Simulation summary

| Compound | Symmetry | Method | Remark | Heat of formation [eV/atom] |
|---|---|---|---|---|
| Y2AlGaO6 | No. 146 | BLYP | doubtful: it includes the strain energy of another functional's geometry | -3.1 |